Calculated properties

formula	space group	case	theory	remark	result
In2CoSn	P63/mmc, No. 194	-	GGA-PBEsol	-	volume 20 Å³ per atom
Ca3Al	P-6m2	-	HSE	-	E_form 0.1 eV per atom
Ga2AlP3	I-4m2	-	HSE	-	calculated E_g 2.3 eV
SrNi2Al9	P6/mmm, No. 191	-	r²SCAN	-	volume 17 Å³ per atom
Ba3In2O5Se	P4/mmm	-	r²SCAN	-	hole effective mass m_h* harmonically averaged over directions 0.913 m_e
LaIrZn	P-6m2, No. 187	-	OFR2	-	E_form -0.6 eV per atom
TiRuO3	R-3, No. 148	-	GGA-PBEsol	-	calculated E_g 0.2 eV
CrCu3As2	P-4m2, No. 115	-	LDA	doubtful	volume 13 Å³ per atom
WSe4	P4/mcc, No. 124	-	r²SCAN	-	volume 23 Å³ per atom
V5Pd	Cmmm, No. 65	lattice fixed to that of Nb5Pd	GGA-PBEsol	-	DOS within ~0.2 eV of E_F 1.482 states/eV per atom; spin polarization near E_F 5.84 %; largest atomic spin magnetic moment 1.390 μB
Lu3SeS2	P-3m1	-	GGA-PBEsol	-	elastic stiffness coefficient c33 132.8 GPa; elastic stiffness coefficient c44 84.04 GPa; Drude ħω_p (rms average over x, y and z) 5.568 eV; ħω_p,ab 5.706 eV; Drude ħω_p (c-axis component) 5.282 eV; ρ_0λ averaged over transport directions 12.49 10⁻¹⁶ Ω m²
SrSb2HfO6	R3, No. 146	-	HSE	-	calculated E_g 4.6 eV
ordered Mg0.5Zn0.5O	Cmmm, No. 65	-	PET-MAD-S 1.6 (machine-learned potential)	-	volume 12 Å³ per atom
BaLaIr2Ge6	Amm2, No. 38	lattice fixed to that of BaSrIr2Ge6	GGA-PBEsol	-	DOS within ~0.2 eV of E_F 0.328 states/eV per atom
ordered In0.5Ga0.25Al0.25As0.25Sb0.75	Cm, No. 8	-	r2SCAN+SOC	doubtful: it includes the strain energy of another functional's geometry	alloy formation enthalpy from the Cm parent compounds Ga3AlAsSb3 and In3AlAsSb3 -4.138 meV/atom
K2RuZnC6N6	Fm-3m, No. 225	-	r²SCAN	-	m_e* 0.66 m_e